{"formula": "tetragonal Ag8As", "sg": "I4/mmm", "case": "Li replacing Ag (next to 11 Ag and 1 As), substitution level 1/24", "xc": "r²SCAN", "electronic DOS in a window of about ±0.4 eV centered on the Fermi energy [states/eV per atom]": 0.284}
{"formula": "monoclinic Mo5Nb5W2", "sg": "C2/m", "case": "neutral Nb-site vacancy (next to 6 Mo, 6 Nb and 2 W), 36-atom supercell, elemental reference states", "xc": "BEEF-vdW", "remark": "doubtful: it includes the strain energy of another functional's geometry", "ΔE_f [eV]": 3.89}
{"formula": "orthorhombic CGe2Si5", "sg": "Amm2", "case": "neutral Si-site vacancy (site 3 of 4), cell size N_atoms = 32", "xc": "HSE", "electronic DOS in a window of about ±0.4 eV centered on the Fermi energy [states/eV per atom]": 0.121}
{"formula": "Sc5Ru4In", "sg": "P4/mmm", "case": "(101) surface, 12.6 Å film", "xc": "HSE", "calculated band-gap energy [eV]": 0.00}
{"formula": "CoCuAl", "sg": "P21/m", "case": "(100) surface, 11.5 Å film", "xc": "r²SCAN", "surface energy γ [J m-2]": 1.88}
{"formula": "α′-CoFe", "case": "Re replacing Co, substitution level 1/16", "xc": "r²SCAN", "energy of substitution [eV]": 1.49}
{"formula": "YbCu4Al8", "sg": "Immm", "case": "neutral Cu-on-Al antisite (10-fold site), 26-atom cell, from the pure elements", "xc": "MACE-MPA-0 (machine-learned potential)", "ΔE_f [eV]": -0.33}
{"formula": "In3Zr5", "case": "(110) slab, ~8 Å thick ({101} of the parent tetragonal lattice), outermost In replaced by Sn", "xc": "HSE12", "electronic DOS in a window of about ±0.2 eV centered on the Fermi energy [states/eV per atom]": 0.711}
{"formula": "orthorhombic BaSiSr", "sg": "Pnma", "case": "(100)-oriented surface, 8.4 Å thin film", "xc": "r2SCAN+SOC", "E_vac − E_VBM [eV]": 1.92}
{"formula": "Mg2YGa4", "sg": "C2/c", "case": "(100) surface, 8.1 Å film", "xc": "HISS", "calculated band-gap energy [eV]": 0.00}
{"formula": "trigonal In3NiPd", "sg": "P-3m1", "case": "(10-10)-oriented surface, 3.8 Å thin film", "xc": "PET-OMat-S (machine-learned potential)", "surface energy γ [J m-2]": 0.99}
{"formula": "hexagonal CGa2Mo2", "sg": "P6_3/mmc", "case": "Al replacing Mo, 8.33% Al doping", "xc": "HSE", "electronic DOS in a window of about ±0.4 eV centered on the Fermi energy [states/eV per atom]": 0.292}
{"formula": "Fe6Pt3PdNi2", "sg": "P4/mmm", "xc": "AM05", "electronic DOS in a window of about ±0.4 eV centered on the Fermi energy [states/eV per atom]": 0.834, "electron spin polarization in an energy window around E_F [%]": -47.60, "highest spin magnetic moment among all atomic sites [Bohr magnetons]": 2.825}
{"formula": "monoclinic AsS2Sb2", "sg": "C2/m", "case": "Ga replacing As, 16.7% Ga doping", "xc": "PBE0", "calculated widest band gap in the vicinity of the Fermi level [eV]": 1.595, "calculated energy of the lowest unoccupied state relative to the highest occupied state [eV]": 1.595}
{"formula": "orthorhombic Ir5V3", "sg": "Amm2", "case": "Pd replacing Ir (site 2 of 3), substitution level 1/20", "xc": "r²SCAN", "energy of substitution [eV]": 0.61}
{"formula": "tetragonal AgGaMg2Se4", "sg": "I-42m", "xc": "PET-OMat-S (machine-learned potential)", "remark": "without LO-TO splitting", "highest phonon wavenumber at q = 0 (without LO–TO splitting) [1/cm]": 270}